DFT results

Formula  Symmetry  Case  Method  E_surf [J/m²]
rhombohedral Y2Mg2NiCuBi4  R3m, #160  (01-15)-oriented surface, spin-unpolarized  r2SCAN+rVV10  0.92
VTc2Ga  Fm-3m  (110) surface  r2SCAN+rVV10  2.73